DFT results

r²SCAN+U run on FeO2 [Fddd] finished: crystallographic density Dx = 4.16 g cm⁻³, ΔE vs. competing phases = 286 meV per atom
r²SCAN+D4 run on α-P4S4 [C2/c] finished: crystallographic density Dx = 2.24 g cm⁻³, ΔE vs. competing phases = 26 meV per atom; vs observed: density 2.22 g/cm³ (α, 290 K, monoclinic)
DFT (r2SCAN) run on FeBiSr2O6 [C2/m] finished: crystallographic density Dx = 6.73 g cm⁻³, ΔE vs. competing phases = 25 meV per atom, energy of cohesion = 4.87 eV/atom
DFT (r2SCAN) run on Be2SiO4 (beryllium silicate) [Cmmm] finished: crystallographic density Dx = 3.58 g cm⁻³, ΔE vs. competing phases = 444 meV per atom, energy of cohesion = 5.94 eV/atom; vs observed: Be2SiO4 (phenakite, R-3): density 2.98 g/cm³ (measured specific gravity)
DFT (r2SCAN) run on Al7Cs3O12 [R3m] finished: crystallographic density Dx = 4.09 g cm⁻³, energy of cohesion = 5.66 eV/atom
DFT (r2SCAN) run on Y2MnCo3 [R-3m] finished: crystallographic density Dx = 6.95 g cm⁻³, energy of cohesion = 4.37 eV/atom, DOS at EF = 0.78 per eV per atom
DFT (r2SCAN) run on YTlS2 [P6_3/mmc] finished: crystallographic density Dx = 5.60 g cm⁻³, ΔE vs. competing phases = 41 meV per atom, energy of cohesion = 4.72 eV/atom
DFT (r2SCAN) run on AuPt2CaSi [P4/nmm] finished: crystallographic density Dx = 11.80 g cm⁻³, energy of cohesion = 5.14 eV/atom, DOS at EF = 0.37 per eV per atom
r²SCAN+rVV10 run on Mn2ZnCs2Te4 [P4_2/nnm] finished: crystallographic density Dx = 5.10 g cm⁻³, ΔE vs. competing phases = 23 meV per atom, energy of cohesion = 3.14 eV/atom
DFT (r2SCAN) run on BeIrMnSi [F-43m] finished: crystallographic density Dx = 9.54 g cm⁻³, energy of cohesion = 4.97 eV/atom, DOS at EF = 0.176 per eV per atom
r²SCAN+rVV10 run on AgIn2S3Cl [R-3m] finished: crystallographic density Dx = 4.85 g cm⁻³, ΔE vs. competing phases = -14 meV per atom, energy of cohesion = 3.51 eV/atom
r²SCAN+rVV10 run on ThS2 (thorium disulfide) [P-3m1] finished: crystallographic density Dx = 5.50 g cm⁻³, energy of cohesion = 6.29 eV/atom; vs observed: ThS2 (Pnma): density 7.3 g/cm³ (pycnometry), cohesive energy 6.15 eV per atom (heats of formation)
DFT (r2SCAN) run on PtMgLa2O6 [P2_1/c] finished: crystallographic density Dx = 7.89 g cm⁻³, energy of cohesion = 5.98 eV/atom
DFT (r2SCAN) run on Ba2Fe2O5 (dibarium ferrite) [Pmma] finished: crystallographic density Dx = 5.88 g cm⁻³, energy of cohesion = 5.38 eV/atom
DFT (r2SCAN) run on RuKO3 [P6_3/mmc] finished: crystallographic density Dx = 4.74 g cm⁻³, ΔE vs. competing phases = -19 meV per atom, energy of cohesion = 4.56 eV/atom
r²SCAN+rVV10 run on Nb2RuCsTe6 [P2_1/m] finished: crystallographic density Dx = 5.80 g cm⁻³, energy of cohesion = 4.21 eV/atom, DOS at EF = 0.38 per eV per atom
DFT (r2SCAN) run on UTiO4 [C2/c] finished: crystallographic density Dx = 7.97 g cm⁻³, ΔE vs. competing phases = 29 meV per atom, energy of cohesion = 7.07 eV/atom
DFT (PBE) run on LuCu3S3 [C2/m] finished: crystallographic density Dx = 5.93 g cm⁻³, energy of cohesion = 4.21 eV/atom; vs observed: LuCu3S3 (trigonal, P-3): density 6.47 g/cm³ (X-ray)
r²SCAN+rVV10 run on layered perovskite rubidium tetrafluoromanganate(II) finished: crystallographic density Dx = 4.14 g cm⁻³, energy of cohesion = 4.25 eV/atom; vs observed: density 3.95 g/cm³ (K2NiF4 type, 293 K, pycnometry)
DFT (r2SCAN) run on AgNaF3 [Cc] finished: crystallographic density Dx = 4.35 g cm⁻³, ΔE vs. competing phases = 19 meV per atom, energy of cohesion = 3.29 eV/atom
DFT (r2SCAN) run on ferrite (iron) finished: crystallographic density Dx = 7.88 g cm⁻³, ΔE vs. competing phases = 0 meV per atom, energy of cohesion = 4.66 eV/atom, DOS at EF = 0.73 per eV per atom; vs observed: density 7.86 g/cm³ (α (bcc)), cohesive energy 4.28 eV per atom
DFT (PBE) run on double perovskite IrPr2LiO6 finished: crystallographic density Dx = 7.65 g cm⁻³, ΔE vs. competing phases = -63 meV per atom, DOS at EF = 0.46 per eV per atom
DFT (r2SCAN) run on YLiSi [P-62m], spin-paired calculation finished: crystallographic density Dx = 3.40 g cm⁻³, energy of cohesion = 4.12 eV/atom, DOS at EF = 0.06 per eV per atom
DFT (r2SCAN) run on BiCsKrF6 [F-43m] finished: crystallographic density Dx = 3.58 g cm⁻³, ΔE vs. competing phases = 25 meV per atom, energy of cohesion = 3.04 eV/atom
r²SCAN+rVV10 run on RbAuSe2 [P4/mbm] finished: crystallographic density Dx = 6.34 g cm⁻³, ΔE vs. competing phases = -55 meV per atom, energy of cohesion = 3.20 eV/atom
DFT (PBE) run on LaNiPt4 [P-6m2] finished: crystallographic density Dx = 14.87 g cm⁻³, ΔE vs. competing phases = -5 meV per atom, energy of cohesion = 5.89 eV/atom, DOS at EF = 0.76 per eV per atom
DFT (PBE) run on Hf5Ca2O12 [P-1] finished: crystallographic density Dx = 7.94 g cm⁻³, ΔE vs. competing phases = 26 meV per atom, energy of cohesion = 7.23 eV/atom
DFT (r2SCAN) run on ZrH3 (zirconium trihydride) [R-3c] finished: crystallographic density Dx = 5.22 g cm⁻³, energy of cohesion = 3.45 eV/atom, DOS at EF = 0.243 per eV per atom
DFT (PBE) run on GaPt4Mn2Ti [Cmmm] finished: crystallographic density Dx = 14.00 g cm⁻³, ΔE vs. competing phases = 32 meV per atom, energy of cohesion = 5.34 eV/atom, DOS at EF = 0.52 per eV per atom
r²SCAN+rVV10 run on Bi3O4Cl [C2/c] finished: crystallographic density Dx = 8.14 g cm⁻³, ΔE vs. competing phases = 11 meV per atom, energy of cohesion = 3.95 eV/atom
r²SCAN+rVV10 run on NiBr2 (nickel bromide) [Pnnm], spin-paired calculation finished: crystallographic density Dx = 4.80 g cm⁻³, energy of cohesion = 2.97 eV/atom; vs observed: NiBr2 (R-3m): cohesive energy 2.96 eV per atom (heats of formation); NiBr2 (phase not stated): density 5.098 g/cm³ (first of two forms, not specified which, pycnometry)
DFT (r2SCAN) run on Ir2CoMn [P4/mmm] finished: crystallographic density Dx = 15.56 g cm⁻³, energy of cohesion = 5.71 eV/atom, DOS at EF = 0.687 per eV per atom